Calculations on the Au impurity on the (111) surface of Ni (Fm-3m) (unreconstructed vicinal (557), A-type steps, 12.0 Å terraces, Au adatom attached to the step, one per 7.3 Å of step length) with RPBE on rescaled PBEsol geometries yield a local magnetic moment on Au of 0.0 μB.